Computed values

sphalerite-type CdTe, antisite Te on the Cd sublattice (Te(Cd)), charge 0, atom: Te with 3 Te at 2.94 Å, part of the defect; PBEsol ΔSCF on r2SCAN geometries (remark: such values missed their lab check, which had only other elements); core-level Te 3d binding-energy shift (relative to the perfect crystal) 0.46 eV